Crystal  Space group  Functional  Result
cubic CuIn₂S₄ (copper indium sulfide)  Fd3̄m  r2SCAN  N_3d(E_F) of Cu in states/(eV·Cu atom) 1.15; N_5s(E_F) of In in states/(eV·In atom) 0.003; N_5p(E_F) of In in states/(eV·In atom) 0.026; N_3p(E_F) of S in states/(eV·S atom) 0.77
orthorhombic Sr₃Rh₃Cu₈ intermetallic  Immm  r2SCAN  N_4d(E_F) of Sr in states/(eV·Sr atom) 0.31; N_4d(E_F) of Rh in states/(eV·Rh atom) 1.05; N_3d(E_F) of Cu in states/(eV·Cu atom) 0.13